compound, system, method, remark, result
amorphous InGaZnO4 of low density (5.53 g/cm³), "O atom (neighbours Ga at 1.86 Å (which has 4 O), Zn at 2.03 Å (4 O), In at 2.14 Å (5 O), In at 2.38 Å (5 O); 2.5 Å from the defect) at interstitial H (charge -1; as H on metal; nearest metals In at 1.8 Å, In at 2.0 Å, In at 3.3 Å, Zn at 3.4 Å and Ga at 3.4 Å)", LAK ΔSCF on r2SCAN geometries, "not checked against measurements; a learned potential made the glass; usually not the lowest form at this charge; without the cell's charged background, about 0.2 eV higher per unit of positive charge", core-level O 1s binding-energy shift (relative to its element's mean in the defect-free film) -0.08 eV
α-cristobalite SiO2(101) slab with single (Q3) silanols at a coverage of 4.9 nm⁻², "O atom (in HHfI2O; bonded to H and Hf; accepting an H bond from O) of the adsorbed product of the step O-HfI3* + H2O → O-HfI2(OH)* + HI (earlier: HfI4 binds at O-H and loses I as HI), surface coverage 0.61 nm⁻²", r2SCAN ΔSCF on r2SCAN+rVV10 geometries, not checked against measurements; the product may have lower forms, core-level O 1s binding-energy shift (relative to O bonded to 2 H in gaseous H2O) -2.04 eV; initial-state part of the O 1s shift (relative to O bonded to 2 H in gaseous H2O) 0.72 eV; final-state (screening) part of the O 1s shift (relative to O bonded to 2 H in gaseous H2O) -2.76 eV
SiO2/Si(001) stack (structure 2), O atom (bonded to 2 Si at 1.61 to 1.65 Å with an angle of 138°; 2.4 Å from the defect's centre; 0.3 Å into the amorphous SiO2 from the interface) at an O vacancy with added H (charge 0; spin moment 1 μB; 1.1 Å into the Si from the interface) in a stack, r2SCAN ΔSCF on HSE06 geometries, atoms' shifts narrowly missed their lab check; one small model of the interface; the mean of any spin-split line; the passivant doesn't stay bonded at the defect, core-level O 1s binding-energy shift (relative to the mean line inside the amorphous SiO2 without the defect) -0.94 eV
amorphous HfO2 on amorphous SiO2, O atom (bonded to 1 Si at 1.61 Å and 1 Ti at 1.88 Å with an angle of 140°; bonded to the added Ti; 0.2 Å into the amorphous SiO2 from the interface) at Ti on Hf's site (charge -1; spin moment 1 μB; at the interface) in a stack, HSE06 ΔSCF, atoms' shifts narrowly missed their lab check; one small model of the interface; the mean of any spin-split line; includes a wider rearrangement of the stack; includes this model's interface dipole, core-level O 1s binding-energy shift (relative to the mean line inside the amorphous HfO2 without the defect) 0.49 eV
amorphous InGaZnO4 capped with amorphous SiO2 (model no. 2), O atom (bonded to 2 Si at 1.67 to 1.73 Å and 1 In at 2.26 Å; 5.1 Å from the defect's centre; 1.8 Å into the amorphous SiO2 from the interface) at an O vacancy (charge 0; 0.4 Å into the amorphous SiO2 from the interface) in a stack, PBEsol ΔSCF on HSE06 geometries, atoms' shifts narrowly missed their lab check; one small model of the interface; includes a wider rearrangement of the stack, core-level O 1s binding-energy shift (relative to the same atom without the defect) 0.67 eV; initial-state part of the O 1s shift (relative to the same atom without the defect) 1.06 eV; final-state (screening) part of the O 1s shift (relative to the same atom without the defect) -0.39 eV
Al2O3 on (0001) GaN, O atom (bonded to 3 Al at 1.75 to 1.97 Å; 2.1 Å from the defect's centre; 3.2 Å into the amorphous Al2O3 from the interface at the Ga face (0001) of GaN) at an O vacancy (charge +2; 3.6 Å into the amorphous Al2O3 from the interface at the Ga face (0001) of GaN) in a stack, HSE06 ΔSCF, atoms' shifts narrowly missed their lab check; one small model of the interface; the glass has partly ordered; includes a wider rearrangement of the stack, core-level O 1s binding-energy shift (relative to the mean line inside the amorphous Al2O3 without the defect) 0.40 eV
uncovered (110) face of molybdenum, "O atom (bonded to C, and to 2 Mo of the surface) of intact adsorbed CO, surface coverage 0.89 nm⁻²", r2SCAN ΔSCF on r2SCAN+rVV10 geometries, not checked against measurements, "core-level O 1s binding-energy shift (relative to O bonded to C in gaseous CO, after adding the adsorbate-free surface's work function) -6.37 eV; initial-state part of the O 1s shift (relative to O bonded to C in gaseous CO, after adding the adsorbate-free surface's work function) -0.65 eV; final-state (screening) part of the O 1s shift (relative to O bonded to C in gaseous CO, after adding the adsorbate-free surface's work function) -5.72 eV"
Mo(110)/a-Al2O3/Mo(110) stack with 6.2 extra O atoms per nm², O atom (bonded to 3 Al at 1.76 to 2.03 Å; 2.7 Å from the defect's centre; 5.3 Å into the amorphous Al2O3 from the electrode's outer plane) at interstitial O (3.5 Å into the amorphous Al2O3 from the electrode's outer plane) in a stack, r2SCAN ΔSCF, "atoms' shifts narrowly missed their lab check; one small model of the interface; the stack has a lower, rebuilt form; includes a wider rearrangement of the stack; the shift's zero is unsure by a few tenths of an eV", core-level O 1s binding-energy shift (relative to the mean line 3 to 5.5 Å from the metal in the amorphous Al2O3 without the defect) -0.32 eV
"Si(100)-(2×1) with every dimer capped by one OH and one H, the OH groups aligned on one side of the row", "O atom (in C5H2F6O2; bonded to C, and to Si of the surface; accepting an H bond from O) of reacted hexafluoroacetylacetone (enol) (inserted into a surface Si-Si bond), surface coverage 0.85 nm⁻²", HSE06 ΔSCF on r2SCAN+rVV10 geometries, not checked against measurements; other products may be lower, core-level O 1s binding-energy shift (relative to O bonded to C in gaseous Hhfac) -2.15 eV
non-crystalline HfO2 layer over a non-crystalline InGaZn4O7 underlayer, O atom (bonded to 3 Hf at 1.94 to 2.21 Å; 3.2 Å from the defect's centre; 1.9 Å into the amorphous HfO2 from the interface) at an O vacancy with 2 N in place of 2 O beside it (charge +2; 0.8 Å into the amorphous InGaZn4O7 from the interface) in a stack, HSE06 ΔSCF, atoms' shifts narrowly missed their lab check; one small model of the interface; includes a wider rearrangement of the stack; atoms move off their sites; includes this model's interface dipole, core-level O 1s binding-energy shift (relative to the mean line inside the amorphous InGaZn4O7 without the defect) 0.16 eV
m-hafnium oxide, "bromine at the oxygen position, charge +3, on the O site with 3 Hf at 2.04 to 2.14 Å, atom: O with 1 Br at 2.00 Å and 3 Hf at 2.16 to 2.31 Å, 2.0 Å from the defect", HSE06 ΔSCF on r2SCAN geometries, such values missed their lab check, core-level O 1s binding-energy shift (relative to the same site in the perfect crystal) 1.42 eV; core-level O 1s binding-energy shift (relative to the mean over O's sites in the perfect crystal) 1.16 eV
pristine RuAl(110), "O atom (in C2H5O; bonded to C, and to Al and Ru of the surface) of reacted Si(OEt)4 (split into C6H15O3Si (on Al and Ru) and C2H5O (on Al and Ru)), surface coverage 1.00 nm⁻²", PBEsol ΔSCF on r2SCAN+rVV10 geometries, not checked against measurements; other products may be lower, "core-level O 1s binding-energy shift (relative to O bonded to C and Si in gaseous Si(OEt)4, after adding the adsorbate-free surface's work function) -1.54 eV"